Simulation summary

According to HSE06 on r²SCAN+rVV10 geometries, layered hexagonal (held flat) Al0.67Sc0.33N with B on 8.33% of the cation sites (clamped to the wurtzite phase's (0001) plane at -1% biaxial strain, one quasi-random Al28Sc16B4N48 cell) (remark: this method missed its lab check) has a calculated electronic band gap (counting any defect levels) of 2.8 eV.
At the ωB97X-D3(BJ) level, gaseous GeCl3(OtBu) (name: (tert-butoxy)trichlorogermane) shows a largest angle subtended at Ge by Cl and O of 114 °.
According to r2SCAN meta-GGA, an O atom (bonded to 2 In and 1 Ga; to 2 In and 1 Zn without the defect; 2.08 Å from the defect) at an O vacancy (charge +2; the missing O was bonded to 2 In and 1 Ga; nearest metals In at 2.2 Å, Ga at 2.3 Å, Zn at 2.8 Å and In at 3.3 Å) in amorphous InGaZnO4 of low density (4.75 g/cm³) (remark: such values missed their lab check; a learned potential made the glass; includes a lasting rearrangement of the glass) has a nuclear quadrupole coupling constant C_Q of ¹⁷O of 5.12 MHz and an asymmetry ηQ of the quadrupole coupling tensor of 0.50.
According to optB88-vdW//rev-vdW-DF2, loss of one O atom from adsorbed MoO2I to the surface, forming MoOI* and O*, on Si-terminated Mo3Si(110) (remark: the same calculation in rev-vdW-DF2 missed its lab check) has an ETS − EIS, with the adsorbed reactant as initial state of 0.80 eV.